At the HSE06 ΔSCF on r2SCAN+rVV10 geometries level, a C atom (in C3H10N, which has no bond to the surface; bonded to 3 H and N; one of 3 alike) of reacted NMe3 (turned into C3H10N (with H from the slab, with no bond to the surface)) on a-SiO₂ with OH coverage of 4.1 nm⁻² (surface coverage 0.69 nm⁻²) (remark: not checked against measurements; one small patch, and a learned potential made the glass; the surface is metastable, as it has a lower form; other products may be lower) shows a core-level C 1s binding-energy shift (relative to C bonded to 3 H and N in gaseous NMe3) of 0.98 eV.